Q: What does DFT-r2SCAN give for Mo3TiN4 (Fmm2)?
A: The crystal density is 8.21 g/cm³, the cohesive energy (E_coh) is 5.95 eV/atom and the Fermi-level density of states is 0.331 per eV per atom.

Q: What does DFT-r2SCAN give for defect chalcopyrite Al2ZnTe4?
A: The crystal density is 4.81 g/cm³, the E_hull (compound itself excluded from the hull) is -15 meV/atom and the cohesive energy (E_coh) is 3.11 eV/atom.
When it is measured, the density is 4.95 g/cm³ (defect chalcopyrite, structure assignment uncertain).